Calculated properties

compound  symmetry  case  functional  result
Zr4Pt4In3Te  P-43m  -  r²SCAN  volumetric mass density 10.26 g/cc; decomposition energy (negative if stable) 23 meV/atom; crystal binding energy relative to isolated atoms 5.56 eV/atom; DOS(EF) 1.00 per eV per atom
GaZr4Sn3Te2Se2  P21/m  -  r²SCAN  formation enthalpy -0.92 eV/atom
Mn3Rh2Ir2  I4/mmm  -  r²SCAN  formation enthalpy -0.38 eV/atom
orthorhombic Cs2AgVTe4  Fddd  -  HSE  calculated direct band gap 1.71 eV; calculated Eg^SOC 1.37 eV
hexagonal ordered Ge0.25Si0.75C  P63mc  -  r²SCAN  ε_elec from r2SCAN 6.88
ErCl2  R3m  -  r2SCAN+D4  energy barrier for interlayer sliding 0.73 meV Å⁻²; interlayer sliding barrier (at the harder gap if there are two) 0.73 meV Å⁻²
tetragonal VNi12CuZn2  P4/mmm  -  r²SCAN  volumetric mass density 9.06 g/cc; decomposition energy (negative if stable) 22 meV/atom; crystal binding energy relative to isolated atoms 4.32 eV/atom; DOS(EF) 0.62 per eV per atom
orthorhombic BeB2C2  Pmmn  -  GW (G₀W₀@r2SCAN)  calculated energy band gap 1.36 eV
monoclinic P2Te3  P21/c  -  r2SCAN+rVV10  net spin moment 0.00 μ_B/atom
rhombohedral GaZr4N4  R3m  -  r²SCAN  bulk modulus 212 GPa
rhombohedral Lu2Y5N6F2  R-3m  -  r2SCAN+rVV10  bulk modulus 143 GPa
orthorhombic CuSbSe  Pnma  (100) surface, slab: large  r²SCAN  meta-GGA (r2SCAN) adsorption energy for *H 0.41 eV; meta-GGA (r2SCAN) adsorption energy for *Cl -0.29 eV; E_ads(H) − E_ads(Cl) (r2SCAN) 0.70 eV
tetragonal Ba5FeMo4O20  I41/a  -  r2SCAN+U  formation enthalpy -2.46 eV/atom
monoclinic LiSr3AlSb2Se2  P21/c  -  r2SCAN+rVV10  volumetric mass density 4.45 g/cc; decomposition energy (negative if stable) -4 meV/atom; crystal binding energy relative to isolated atoms 3.97 eV/atom
monoclinic BeGeSi29N40  Pm  (100) surface  r²SCAN  surface energy γ 2.58 J/m²
orthorhombic MgRhSi  Pnma  (101) surface  r²SCAN  r2SCAN E_ads(H2, molecular) -0.07 eV
trigonal Ni6As5Te3  P-3m1  -  r²SCAN  formation enthalpy -0.24 eV/atom
triclinic Cr2Zr2TiO12  P-1  -  r²SCAN  bulk modulus 102 GPa
β-WB  -  (010) surface  r²SCAN  vacuum work function 4.56 eV
tetragonal Pb(CO3)2  I-42d  -  r²SCAN  net spin moment 0.00 μ_B/atom
Ni8Cu3ZnGa2Ge5  Amm2  (001) surface  r²SCAN  r2SCAN E_ads(H2, molecular) -0.34 eV
hexagonal Ti4TaO2  P63/mmc  (10-11) surface  r²SCAN  surface energy γ 2.23 J/m²
Pd2Cu  P63/mmc  -  r²SCAN  formation enthalpy -0.05 eV/atom
cubic AgCr2O4  Fd-3m  -  r²SCAN  calculated energy band gap 0.00 eV